DFT results

B-Nb2O5 (C2/c), interstitial F by HSE -> distance from the F atom to its nearest neighbour, Nb (charge -1) 2.06 Å
alpha-niobium dioxide, F dopant on an O site (F_O), Wyckoff position 16f, coordinated by 3 Nb at 2.08 Å on average by r²SCAN -> distance from the F atom to its nearest neighbour, Nb (charge +1) 2.11 Å, displacement of the F atom from the lattice site (charge +1) 0.05 Å